Computed values

SevenNet-l3i5 (machine-learned potential) predicts that CdHg2Zn2S5 (space group R3m) has a lowest zone-center optical phonon frequency (negative if imaginary) of 14.61 cm-1.

SevenNet-l3i5 (machine-learned potential) predicts that La2Ni4AuSi3 (space group P-4m2, no. 115) has a lowest zone-center optical phonon frequency (negative if imaginary) of 11.99 cm-1.

PBEsol gives KRuAlH6 (space group P312, no. 149) a lowest zone-center optical phonon frequency (negative if imaginary) of 79.11 cm-1.

rev-vdW-DF2 gives SrGeH6 (space group Fm-3m, no. 225) a lowest zone-center optical phonon frequency (negative if imaginary) of -251.4 cm-1.

PET-MAD-S 1.6 (machine-learned potential) predicts that Cu4Al4Se7S (space group Imm2, no. 44) has a lowest zone-center optical phonon frequency (negative if imaginary) of 45.72 cm-1.

EAM (force field) predicts that Ta2W3Mo2 (space group R-3m, no. 166) has a lowest zone-center optical phonon frequency (negative if imaginary) of 120.6 cm-1.

r2SCAN+D3(BJ) predicts that C6H4Br2O2Se (space group Pc, no. 7) has a lowest zone-center optical phonon frequency (negative if imaginary) of 21.28 cm-1.

HSE06+D3 gives CBrN (space group I4mm, no. 107) a lowest zone-center optical phonon frequency (negative if imaginary) of 124.4 cm-1.

PET-OMat-S+D3(BJ) (machine-learned potential) gives CS14 (space group R-3m, no. 166) (1.5 GPa) a lowest zone-center optical phonon frequency (negative if imaginary) of -42.00 cm-1.

HISS+SOC gives AuPb (space group P63/mmc, no. 194) a lowest zone-center optical phonon frequency (negative if imaginary) of 56.65 cm-1.

PBEsol predicts that MgBeZn2Te4 (space group P3m1, no. 156) has a lowest zone-center optical phonon frequency (negative if imaginary) of 32.13 cm-1, an average ε_∞ of 7.618 and a direction-averaged n(0) of 2.760.

PBEsol predicts that ScTiGeN (space group P-3m1) has a lowest zone-center optical phonon frequency (negative if imaginary) of 90.40 cm-1.